Calculated properties

1. InGaZnO4 (P2/m), Al on Zn's site next to Ga on Zn's site, an ordered alloy: DFT-HSE06 E_bind for (Al_Zn–Ga_Zn)^{••} from Al_Zn^{•} + Ga_Zn^{•} (positive if bound) -0.42 eV
2. monoclinic hafnium oxide, sulfur atom occupying an oxygen lattice site neighboring a tantalum atom occupying a hafnium lattice site: DFT-r2SCAN (remark: a level of S_O–Ta_Hf may be missing) E_bind for (S_O–Ta_Hf)^{•••} from S_O^{••} + Ta_Hf^{•} (positive if bound) -0.44 eV, E_bind for (S_O–Ta_Hf)^{•} from S_O^{×} + Ta_Hf^{•} (positive if bound) 0.12 eV, E_bind for (S_O–Ta_Hf)^{×} from S_O^{×} + Ta_Hf^{×} (positive if bound) 0.35 eV, E_bind for (S_O–Ta_Hf)′ from S_O^{×} + Ta_Hf′ (positive if bound) 0.62 eV
3. beta-silicon nitride, carbon atom occupying a silicon lattice site neighboring an oxygen atom occupying a nitrogen lattice site: DFT-HSE06 (remark: C_Si–O_N(-7) can rearrange into a lower defect; the host may rearrange around C_Si–O_N(-7); C_Si–O_N(-7) may not be converged; some electrons of C_Si–O_N(-7) may be the host's own; C_Si(-4) can rearrange into a lower defect; some electrons of C_Si(-4) may be the host's own; C_Si(-4) may not be converged; the host may rearrange around O_N(-3); some electrons of O_N(-3) may be the host's own) E_bind for n-type limit, EF = Ec (positive if bound) 0.36 eV
4. wurtzite GaN (P63mc), C on Ga's site next to Ge on Ga's site: DFT-HSE06 E_bind for p-type limit, EF = Ev (positive if bound) -0.35 eV, E_bind for EF = Ev + Eg/2 (positive if bound) -0.19 eV, E_bind for n-type limit, EF = Ec (positive if bound) 0.41 eV, E_bind for neutral defects (positive if bound) 0.41 eV
5. silicon (Si), substitutional aluminum neighboring substitutional antimony: DFT-HSE06 E_bind for p-type limit, EF = Ev (positive if bound) 0.65 eV, E_bind for EF = Ev + Eg/2 (positive if bound) 0.65 eV, E_bind for n-type limit, EF = Ec (positive if bound) 0.65 eV, E_bind for neutral defects (positive if bound) 1.79 eV
6. θ-alumina, magnesium atom occupying an aluminum lattice site neighboring the hydrogen interstitial: DFT-r2SCAN E_bind for (Mg_Al–H_i)^{×} from Mg_Al′ + H_i^{•} (positive if bound) 0.85 eV, E_bind for (Mg_Al–H_i)′′ from Mg_Al′ + H_i′ (positive if bound) -0.41 eV
7. α-quartz silica (No. 154), arsenic atom occupying a silicon lattice site neighboring a carbon atom occupying an oxygen lattice site: DFT-r2SCAN (remark: As_Si–C_O(+1) can rearrange into a lower defect; As_Si–C_O can rearrange into a lower defect) E_bind for (As_Si–C_O)^{•} from As_Si^{•} + C_O^{×} (positive if bound) 1.77 eV
8. β-Ga2O3 (C2/m), Hf on Ga's site next to S on O's site: DFT-r2SCAN E_bind for (Hf_Ga–S_O)^{•••} from Hf_Ga^{•} + S_O^{••} (positive if bound) -1.06 eV, E_bind for (Hf_Ga–S_O)^{•} from Hf_Ga^{•} + S_O^{×} (positive if bound) -0.55 eV
9. 4H-SiC (P63mc), Ga on Si's site next to a vacancy of Si: DFT-r2SCAN (remark: Ga_Si–v_Si(-4) may not be converged; Ga_Si–v_Si can rearrange into a lower defect; v_Si can rearrange into a lower defect) E_bind for (Ga_Si–Va_Si)′′′′ from Ga_Si′ + Va_Si′′′ (positive if bound) -1.17 eV
10. zinc-blende SiGe (F-43m), As on Si's site next to a vacancy of Ge, an ordered alloy: DFT-HSE06 (remark: As_Si–v_Ge(-2) can rearrange into a lower defect; v_Ge(-3) can rearrange into a lower defect) E_bind for (As_Si–Va_Ge)′′ from As_Si^{•} + Va_Ge′′′ (positive if bound) 1.75 eV
11. baddeleyite (zirconia), germanium atom occupying a zirconium lattice site neighboring an oxygen self-interstitial: DFT-r2SCAN E_bind for (Ge_Zr–O_i)^{••} from Ge_Zr^{×} + O_i^{••} (positive if bound) 0.51 eV, E_bind for (Ge_Zr–O_i)^{•} from Ge_Zr^{×} + O_i^{•} (positive if bound) 0.55 eV, E_bind for (Ge_Zr–O_i)^{×} from Ge_Zr^{×} + O_i^{×} (positive if bound) 0.37 eV, E_bind for (Ge_Zr–O_i)′′ from Ge_Zr^{×} + O_i′′ (positive if bound) 0.34 eV, E_bind for (Ge_Zr–O_i)′′′′ from Ge_Zr′′ + O_i′′ (positive if bound) -0.18 eV
12. rutile germanium dioxide (No. 136), aluminum atom occupying a germanium lattice site neighboring a nitrogen atom occupying an oxygen lattice site: PBE0 E_bind for (Al_Ge–N_O)′ from Al_Ge′ + N_O^{×} (positive if bound) -0.20 eV, E_bind for (Al_Ge–N_O)′′ from Al_Ge′ + N_O′ (positive if bound) -1.00 eV